{"formula": "ZrSi₂", "sg": "Cmcm", "case": "C incorporated on the Si sublattice, Si (4c), 1NN: Si, 2.60 Å", "xc": "RPBE", "remark": "not checked against measurements", "relative formation energy of C (most stable site = 0) under extreme Zr-rich conditions, at which a native defect forms at no energy cost [eV]": 1.20, "relative formation energy of C (most stable site = 0) under extreme Si-rich conditions, at which a native defect forms at no energy cost [eV]": 2.42, "ΔEf relative to the most stable C site (midpoint chemical potentials) [eV]": 1.20}
{"formula": "gas-phase ligand exchange between RuF₅ and AlH₃ to form RuHF₄ and AlH₂F", "xc": "transition-state theory with Eckart tunneling on ωB97M-V//ωB97X-D3(BJ)", "remark": "not checked against measurements; part of the path wasn't followed, so the barrier may be higher; overstated, as the saddle lies below the reactants; the pair may be trapped as a complex", "common logarithm of the limiting high-pressure reaction probability per collision at 100 °C": -0.1, "common logarithm of the limiting high-pressure reaction probability per collision at 200 °C": -0.5, "common logarithm of the limiting high-pressure reaction probability per collision at 300 °C": -0.9, "common logarithm of the limiting high-pressure reaction probability per collision at 400 °C": -1.2}